1. MgGeF6 (magnesium hexafluorogermanate) in R-3, no. 148, (01-12) face, outermost layer F, subsurface 2 F: r2SCAN meta-GGA energy of occupied surface states above the valence band maximum 0.81 eV, half the trace of the surface stress tensor (tensile positive) 0.3 N/m
2. (01-12) CrMoF6 surface in R-3, no. 148, outermost layer F, subsurface 2 F: r²SCAN+U energy of occupied surface states above the valence band maximum 0.17 eV, half the trace of the surface stress tensor (tensile positive) 0.4 N/m
3. (210) rock-salt calcium sulfide surface in Fm-3m, no. 225, outermost layer a half-occupied layer of CaS, subsurface CaS: r2SCAN meta-GGA energy of occupied surface states above the valence band maximum 0.17 eV, half the trace of the surface stress tensor (tensile positive) 0.7 N/m
4. (114) Ba3Cu2O5 surface in Immm, no. 71, outermost layer Cu, subsurface BaO: r2SCAN meta-GGA energy of occupied surface states above the valence band maximum 0.20 eV, unoccupied surface-state position below the conduction band edge 0.23 eV, half the trace of the surface stress tensor (tensile positive) -0.1 N/m
5. (11-1) C6H8Ag2N4O6S surface in P-1, no. 2, outermost layer H (out of HO2), subsurface CNO, 2 H, 2 O (out of HO2) and AgH: r²SCAN+rVV10 energy of occupied surface states above the valence band maximum 0.11 eV, half the trace of the surface stress tensor (tensile positive) 0.4 N/m
6. (101) tetragonal rutile tin dioxide surface, outermost layer O, subsurface Sn: r2SCAN meta-GGA energy of occupied surface states above the valence band maximum 0.27 eV, unoccupied surface-state position below the conduction band edge 0.17 eV, half the trace of the surface stress tensor (tensile positive) 2.9 N/m
7. KSmP4O12 in C2/c, (110) surface, ending in O over Sm: r2SCAN meta-GGA (remark: 4f levels left out) energy of occupied surface states above the valence band maximum 0.50 eV, half the trace of the surface stress tensor (tensile positive) -1.1 N/m
8. (101) Ba2MnS3 surface in Pnma, no. 62, outermost layer Ba, subsurface 2 S and BaS: r²SCAN+rVV10 energy of occupied surface states above the valence band maximum 0.22 eV, half the trace of the surface stress tensor (tensile positive) -0.2 N/m
9. (010) LiSrBO3 surface in P21/c, no. 14, outermost layer O, subsurface Li: r2SCAN meta-GGA energy of occupied surface states above the valence band maximum 0.61 eV, unoccupied surface-state position below the conduction band edge 0.72 eV, half the trace of the surface stress tensor (tensile positive) 1.5 N/m
10. Mn2GeO4 in Pnma, (100) surface, ending in Mn over 2 O: r²SCAN+U energy of occupied surface states above the valence band maximum 0.29 eV, half the trace of the surface stress tensor (tensile positive) -1.3 N/m
11. (101) GdZnAsO surface in P4/nmm, no. 129, outermost layer As, subsurface ZnO: r2SCAN meta-GGA energy of occupied surface states above the valence band maximum 0.27 eV, half the trace of the surface stress tensor (tensile positive) 1.0 N/m
12. (001) Ba2CoO4 surface in Pnma, no. 62, outermost layer Ba, subsurface 2 O: r²SCAN+U energy of occupied surface states above the valence band maximum 0.29 eV, half the trace of the surface stress tensor (tensile positive) 0.4 N/m